Computed values

| formula | symmetry | case | method | remark | CBM effective mass [mₑ] | expt. |
|---|---|---|---|---|---|---|
| Al4Se3S | Cm | - | r2SCAN+rVV10 | doubtful | 0.47 | - |
| Al5PAs3Sb | Cm | - | LAK | doubtful | 0.36 | - |
| WMoS3Se | P3m1, #156 | -2% biaxial strain in the (0001) plane | PBE+D3(BJ) | doubtful | 0.48 | - |
| ordered Sc0.5In0.5N | P3m1, #156 | - | AM05 | - | 0.20 | - |
| CdSn2ZnO4 | Pmm2 | - | r²SCAN | - | 0.43 | - |
| manganese(II) chloride | - | nanosheet, on the lattice of MgCl2 | GGA-PBE | - | 1.37 | - |
| AlB5P6 | Amm2, #38 | - | PBE+D3(BJ) | - | 0.19 | - |
| Ba2Zr2Ti3O12 | R-3, #148 | +4.5% uniaxial strain along [11-20], other dimensions held | GGA-PBEsol | - | 2.15 | - |
| ordered GeS0.5Te0.5 | Cm, #8 | +2.4% uniaxial strain along [100], other dimensions held | rev-vdW-DF2 | - | 0.18 | - |
| ordered Hf0.5Ti0.5O2 | P2_1/c, #14 | - | GGA-PBE | - | 1.06 | - |
| Li4TaBiNb2O12 | R3 | +3% uniaxial strain along [0001] | rev-vdW-DF2 | - | 2.27 | - |
| Pb2SbNbO6 | Amm2, #38 | +0.8% biaxial strain in the (001) plane | GGA-PBE | - | 0.56 | - |
| BeLu2P2S | P-6m2, #187 | - | revTPSS | - | 0.54 | - |
| Sr2BiNbO6 | Pmm2, #25 | - | GGA-PBEsol | - | 1.85 | - |
| ordered Si0.5Ge0.5 | R-3m, #166 | -0.75% biaxial strain in the (0001) plane | PW91 | - | 0.27 | - |
| MgZnSn2O6 | Pm | +0.5% uniaxial strain along [010] | GGA-PBEsol | - | 0.15 | - |
| Ba4Ti3O10 | Cmce | +1.2% uniaxial strain along [010] | GGA-PBEsol | - | 0.64 | - |
| zinc-blende cadmium sulfide | - | -0.75% biaxial strain in the (110) plane | GGA-PBE | - | 0.13 | unstrained CdS (P63mc): electron mass = 0.2 m_e (at Γ) |
| LiSbNF | R3m, #160 | - | PBE+D3(BJ) | - | 0.71 | - |
| InGaSn2O6 | R3, #146 | - | GGA-PBE | - | 1.17 | - |
| AlNbO4 | P-4m2 | - | AM05 | doubtful | 0.69 | - |
| LiPSe2 | Cc | - | GGA-PBE | doubtful | 0.39 | - |
| ZrSn3S4Se4 | P3m1, #156 | +2.4% biaxial strain in the (0001) plane, other dimensions held | PBE+D3(BJ) | - | 0.54 | - |
| InGa4P3As2 | R3m, #160 | -2% biaxial strain in the (10-10) plane | GGA-PBEsol | - | 0.18 | - |